1. ordered In$_{0.5}$Ga$_{0.5}$N [P3m1], under biaxial strain of +0.75% in the (0001) plane: GFN1-xTB (tight binding) strain energy E$_{s}$ 0.842 meV atom⁻¹, avg. in-plane stress (+ = tension) 1.174 GPa